formula; system; theory; remark; ΔH(298 K) relative to separated reactants [kJ/mol]
product complex for the gas-phase ligand-exchange reaction InCl3 + SiH(CH3)3 → InHCl2 + SiCl(CH3)3; multiplicity: singlet; r2SCAN-D4//ωB97X-D3(BJ); not checked against measurements; -75.0
reactant complex of the gas-phase abstraction Ni(dmap)2 + CH3 → Ni(CH3N(CH2)CH2CH(CH3)O)(dmap) + CH4; "doublet; dmap: 1-dimethylamino-2-propoxide"; ωB97M-V//ωB97X-D3(BJ); not checked against measurements; -11.3
an intermediate of the gas-phase ligand exchange Sc(Me-amd)3 + AlH3 → ScH(Me-amd)2 + AlH2(Me-amd); "singlet, with both the old and the new bonds; Me-amd: N,N'-dimethylacetamidinate"; ωB97M-V//ωB97X-D3(BJ); not checked against measurements; -164.7
reactant complex of the gas-phase protolysis TaH3Cp2 + CH3CH2OH → TaH2(CH3CH2O)Cp2 + H2; multiplicity: singlet; PW6B95-D3(BJ)//ωB97X-D3(BJ); not checked against measurements; -27.2
oxidative-addition intermediate for RhCl3(g) + GeH4(g) → RhH(GeH3)Cl3(g); spin singlet, original and newly formed bonds coexisting; PBE0-D3(BJ)//ωB97X-D3(BJ); "not checked against measurements; a ground state's spin is unsure"; -56.8
reactant complex of the gas-phase silylation MoH2Cp2 + Si2Cl6 → MoH(SiCl3)Cp2 + SiHCl3; multiplicity: singlet; PW6B95-D3(BJ)//ωB97X-D3(BJ); not checked against measurements; -26.5
reactant-side complex (gas-phase ligand exchange, HfH2I2 + BH3 → HfH3I + BH2I); multiplicity: singlet; PBE0-D3(BJ)//ωB97X-D3(BJ); not checked against measurements; -252.2
ligand-transfer intermediate in the gas-phase reaction IrCl(CO)3 + AlI3 → IrI(CO)3 + AlClI2; singlet spin state, has both the bonds the reaction breaks and those it forms, lies off the path; PW6B95-D3(BJ)//ωB97X-D3(BJ); not checked against measurements; -104.2